Simulation summary

Cu replacing Si at the C-core Frank partial of vacancy type in SiC (P6_3mc) (4H polytype, b = 1/4[0001], line direction ⟨11-20⟩, fault plane (0001), lowest-energy core found, one defect every 12.3 Å along the line) was studied in r2SCAN meta-GGA (remark: this method missed its lab check in Si; the clean core has a lower form, which was corrected for; the core shifts or is rebuilt, so it depends on the defects' spacing), where its binding energy to the dislocation in charge state -1 (positive = attractive) equals 2.88 eV, its binding energy to the dislocation in charge state +1 (positive = attractive) equals 4.09 eV and its binding energy to the dislocation in charge state 0 (positive = attractive) equals 2.89 eV.